DFT results

| Crystal | Symmetry | Case | Functional | Remark | Result |
|---|---|---|---|---|---|
| CsRbZn$_{2}$P$_{2}$ | P-3m1 | - | PET-OMAD-S (machine-learned potential) | - | second-order elastic constant C$_{44}$ 17.82 GPa; Poisson's ratio (Voigt–Reuss–Hill average) 0.209; longitudinal wave speed c$_{L}$ in a polycrystal 4.152 km s⁻¹; transverse elastic wave velocity in the polycrystal 2.517 km s⁻¹; elastic-constant Debye temperature T$_{D}$ 278.2 K |
| Nb3Ir | Pm-3n | Ga substituting for Ir, 1 in 8 | DFT (LDA) | doubtful: it includes the strain energy of another functional's geometry | substitution energy 0.65 eV |
| NiCdF$_{6}$ | R-3 | - | DFT (PBEsol) | - | theoretical width of the largest electronic gap close to E$_{F}$ 1.324 eV; theoretical energy gap between occupied and unoccupied states 1.324 eV |
| (001)-oriented CaIrGa$_{4}$ surface | Pmma | slab thickness = 6.9 Å | DFT (r2SCAN) | - | mean distance to the closest neighbouring atom 2.630 angstrom; vertical distance between the film's topmost and bottommost nuclei 5.202 angstrom; shortest interatomic distance 2.420 angstrom |